First-principles data

Mg on C's site next to S on C's site in C (space group Fd-3m) (charge -2, atom: C with 2 C at 1.42 Å, 1 Mg at 1.81 Å and 1 S at 1.83 Å, 1.8 Å from the defect) was studied in r2SCAN ΔSCF (remark: such values missed their lab check; one k-point can split like atoms by about 0.3 eV), where its ΔBE(C 1s) vs. defect-free bulk equals -6.24 eV, its initial-state contribution to the C 1s core-level shift relative to the perfect crystal equals -5.71 eV and its final-state term of the C 1s CLS (referenced to the defect-free bulk) equals -0.53 eV.
The removal of one surface atom as AgO(g) on Ag(111) surface carrying 27.8 adsorbed oxygen atoms per nm², with no termination before adsorption (0.86 nm² surface cell) was studied in RPBE//r2SCAN+rVV10 (remark: not checked against measurements; a rebuilt layer, which a real surface needn't reach; an upper bound; the slab may be too thin), where its removal energy at the easiest site found, with any ligands taken from the surface equals 2.97 eV.